DFT results

Crystal  Space group  Method  Result
Cd$_{2}$SeS  No. 115  DD-r2SCANH with spin-orbit coupling  excess of the least direct gap over the band gap by DD-r2SCANH 0.00 eV
Bi$_{2}$AgCa  No. 139  r2SCAN  net moment 0.00 μB per atom
(10$\bar{1}$)-oriented V$_{5}$ZrC$_{6}$ surface  No. 12  r2SCAN  work function 3.89 eV
V$_{5}$Ge$_{3}$  No. 140  r2SCAN  bulk modulus 143 GPa